Calculated properties

## La3Al3Si in Imm2, #44
HSE12+SOC results
DOS near E_F (about ±0.2 eV): 0.482 states/eV per atom

## Ta2VMo3 in P4/mmm, #123
BEEF-vdW results
DOS near E_F (about ±0.2 eV): 0.720 states/eV per atom

## CaRh2GaSi in P4/nmm, #129
hybrid DFT (HSE06) results
DOS near E_F (about ±0.2 eV): 0.262 states/eV per atom

## MnNi2, (001) film, about 11 Å thick ({100} on the underlying cubic axes), with Fe for the outermost Mn
DFT (r2SCAN) results
DOS near E_F (about ±0.2 eV): 0.621 states/eV per atom
spin polarisation near the Fermi level: -63.35 %
largest atomic spin magnetic moment: 3.628 Bohr magnetons

## Rh4Ni3Ge(100) in I4/mmm, #139, film 7.6 angstroms in thickness
hybrid DFT (HSE06) results
DOS near E_F (about ±0.2 eV): 0.264 states/eV per atom
spin polarisation near the Fermi level: -5.66 %
largest atomic spin magnetic moment: 1.374 Bohr magnetons

## HfNb2C3(10-10) in P-3m1, #164, film 8.3 angstroms in thickness
DFT (r2SCAN) results
DOS near E_F (about ±0.2 eV): 0.352 states/eV per atom

## Pt2NiAg in P4/mmm, #123
DFT (PBEsol) results
DOS near E_F (about ±0.2 eV): 1.018 states/eV per atom
mean carrier speed at the Fermi energy: 3.359 10⁵ m/s
spin polarisation near the Fermi level: -45.69 %
Hill shear modulus: 70.13 GPa
E_VRH: 189.7 GPa
c11: 350.6 GPa

## CaAg2Ga2(100) in P4/nmm, #129, film 4.3 angstroms in thickness
GAM results
remark: doubtful
DOS near E_F (about ±0.2 eV): 0.677 states/eV per atom

## DyAu2Al2(100) in P4/nmm, #129, film 4.3 angstroms in thickness
DFT (PBEsol) results
DOS near E_F (about ±0.2 eV): 1.955 states/eV per atom
spin polarisation near the Fermi level: -67.47 %
largest atomic spin magnetic moment: 4.546 Bohr magnetons

## BaSrMgPd in R3m, #160
DFT (r2SCAN) results
DOS near E_F (about ±0.2 eV): 0.680 states/eV per atom

## TbB6 in Pm-3m, #221
optPBE-vdW results
DOS near E_F (about ±0.2 eV): 1.888 states/eV per atom
spin polarisation near the Fermi level: -96.24 %
largest atomic spin magnetic moment: 5.506 Bohr magnetons

## Ba2Pt6AlP in R-3m, #166
WC results
DOS near E_F (about ±0.2 eV): 0.429 states/eV per atom

## MgTi4O8(001) in F-43m, #216, film 12.6 angstroms in thickness
hybrid DFT (HSE06) results
DOS near E_F (about ±0.2 eV): 0.140 states/eV per atom

## MgTiZn(100) in P4/nmm, #129, film 7.9 angstroms in thickness
r2SCAN+D3(BJ) results
DOS near E_F (about ±0.2 eV): 0.742 states/eV per atom

## SrMgAg2In2(11-20) in P-3m1, #164, film 9.4 angstroms in thickness
DFT (PBEsol) results
remark: doubtful
DOS near E_F (about ±0.2 eV): 0.580 states/eV per atom

## MnNiSTe in R3m, #160, 2D slab, N = 2 layers
r2SCAN+rVV10 results
remark: doubtful
DOS near E_F (about ±0.2 eV): 0.436 states/eV per atom
spin polarisation near the Fermi level: 38.53 %
largest atomic spin magnetic moment: 4.090 Bohr magnetons

## MgRuO4, (001) thin film, roughly 10 angstroms thick, using the ordered phase's crystallographic axes
DFT (PBEsol) results
remark: doubtful: the cells may be in different spin or electronic states, so their differences needn't come from the stated change
DOS near E_F (about ±0.2 eV): 0.682 states/eV per atom

## ScHf4Zn5(110) in P4/mmm, #123, film 4.6 angstroms in thickness
DFT (PBEsol) results
DOS near E_F (about ±0.2 eV): 1.187 states/eV per atom

## Zr2ZnIn(110) in P4/mmm, #123, film 6.4 angstroms in thickness
DFT (PBEsol) results
remark: doubtful
DOS near E_F (about ±0.2 eV): 1.089 states/eV per atom

## B20 CrGe in P213
DFT (LDA) results
DOS near E_F (about ±0.2 eV): 1.156 states/eV per atom
spin polarisation near the Fermi level: 11.05 %
largest atomic spin magnetic moment: 0.312 Bohr magnetons

## LaPd2GaGe(100) in P4/nmm, #129, film 4.3 angstroms in thickness
rev-vdW-DF2 results
DOS near E_F (about ±0.2 eV): 0.648 states/eV per atom

## TaMo10(100) in C2/m, #12, film 16.8 angstroms in thickness
v2-sregTM results
DOS near E_F (about ±0.2 eV): 0.695 states/eV per atom

## Zr6Ru5Pd in Immm, (001) surface, 20.7 Å film
DFT (r2SCAN) results
DOS near E_F (about ±0.2 eV): 0.634 states/eV per atom

## Ti6AuGa5(001) in Immm, #71, film 17.7 angstroms in thickness
r2SCAN+SOC results
DOS near E_F (about ±0.2 eV): 0.847 states/eV per atom

## RhIn2, (10-10) thin film, ≈13 Å thick, In → Ga substitution at the outermost In sites
v2-sregTM results
DOS near E_F (about ±0.2 eV): 0.470 states/eV per atom

## Ru2Co5, (0001) thin film, slab thickness ca. 14 Å, Miller indices {111} referred to the underlying cubic lattice
MS1 results
DOS near E_F (about ±0.2 eV): 0.847 states/eV per atom
spin polarisation near the Fermi level: -11.67 %
largest atomic spin magnetic moment: 1.888 Bohr magnetons

## Ca3AuIn3Ge2(10-10) in P-62m, #189, film 19.0 angstroms in thickness
optB88-vdW results
DOS near E_F (about ±0.2 eV): 0.320 states/eV per atom

## MnAu2Zn(110) in Fm-3m, #225, film 8.9 angstroms in thickness
optPBE-vdW results
DOS near E_F (about ±0.2 eV): 0.514 states/eV per atom
largest atomic spin magnetic moment: 4.031 Bohr magnetons

## Sr2PdIn2, (001) thin film, around 11 Å in thickness, indices relative to the ordered structure's axes, outermost In exchanged for Ga
DFT (r2SCAN) results
DOS near E_F (about ±0.2 eV): 0.660 states/eV per atom

## CaLa2Zn(110) in P4mm, #99, film 5.2 angstroms in thickness
v2-sregTM results
DOS near E_F (about ±0.2 eV): 1.289 states/eV per atom

## La2PtPd2 in Immm, #71
HSEsol results
DOS near E_F (about ±0.2 eV): 0.454 states/eV per atom

## TiNb2Ru3 in P4/mmm, #123
HISS results
DOS near E_F (about ±0.2 eV): 0.693 states/eV per atom